Computed values

Q: What does PBE+D3(BJ) give for a two-dimensional (2D) nanosheet of ordered InTe$_{0.5}$Se$_{0.5}$ (No. 160) (2 layers)?
A: The computed band gap is 0.8 eV.

Q: What does HSEsol give for Sn substituting for Sb (site 3 of 4) in a sheet of Sb4S3SeTe2 (1 in 16) (remark: doubtful)?
A: The electron affinity is 5.0 eV.

Q: What does GGA-PBEsol give for the (110) surface of Mo$_{2}$WTa (No. 225) (4.5 Å film)?
A: The work function is 4.5 eV.

Q: What does r²SCAN give for FeGa (Pm-3m)?
A: The lattice constant a is 2.937 Å, the density is 8.230 g/cm³, the mean distance to the nearest neighbour is 2.544 Å and the shortest distance between two atoms is 2.544 Å.